{"formula": "Mg2Ag6Ga3 (100)", "sg": "P-1", "xc": "DFT-r2SCAN", "surface energy γ [J/m^2]": 0.88}
{"formula": "FeNiSi", "sg": "Pnma", "xc": "DFT-PBEsol", "incompressibility [GPa]": 192}
{"formula": "CdBeTe2", "sg": "I-42d", "xc": "G0W0@r²SCAN (with r²SCAN's spin-orbit coupling added)", "minimum vertical band gap from one-shot GW with spin-orbit coupling [eV]": 2.76, "calculated direct QP gap minus fundamental QP gap (G_0W_0, SOC included) [eV]": 0.00}
{"formula": "Ga2AlP3", "sg": "I-4m2", "xc": "the study of doping limits (r²SCAN, against HSE06's band edges)", "EC − EF at the n-type doping limit [eV]": -0.32, "p-type doping limit above the VBM [eV]": -0.33}